GGA-PBEsol gives a (101) film of Sc5Cu4Al (about 13 Å thick ({510} on the underlying cubic axes), with Pd for the outermost Cu) an average nearest-neighbor distance of 2.713 Å, a vertical distance between the top and bottom atoms of 11.73 Å and a substituent–host nearest-neighbor distance in the film of 2.637 Å.